First-principles data

At the DFT (PBEsol) level, GaAl2Sb3 in I-4m2 (under uniaxial strain of -1% in the [001] direction) shows a lattice constant a of 4.370 Å, a lattice constant c of 18.22 Å, a density of 4.667 g/cm³, a mean distance to the nearest neighbour of 2.659 Å, a shortest distance from Al to its first shell of neighbours of 2.664 Å and a longest distance from Al to its first shell of neighbours of 2.666 Å.

According to DFT (PBE), AuLi7O4 in R-3m (at p = 4 GPa) has a lattice constant a of 5.936 Å, a lattice constant c of 14.19 Å, a density of 3.561 g/cm³, a mean distance to the nearest neighbour of 1.791 Å, a shortest distance from Au to its first shell of neighbours of 2.024 Å and a longest distance from Au to its first shell of neighbours of 2.024 Å.

At the DFT (PBE) level, LaLuAl2O6 in P4/mmm (at p = 4.5 GPa) shows a lattice constant a of 3.715 Å, a lattice constant c of 7.422 Å, a density of 7.521 g/cm³, a mean distance to the nearest neighbour of 1.996 Å, a shortest distance from Lu to its first shell of neighbours of 2.575 Å and a longest distance from Lu to its first shell of neighbours of 2.627 Å.

According to DFT (PBEsol), Ba3SrNb2O9 in P-3m1 (under uniaxial strain of -2% in the [0001] direction) has a lattice constant a of 5.945 Å, a lattice constant c of 7.506 Å, a density of 5.994 g/cm³, a mean distance to the nearest neighbour of 2.165 Å, a shortest distance from Sr to its first shell of neighbours of 2.361 Å and a longest distance from Sr to its first shell of neighbours of 2.361 Å.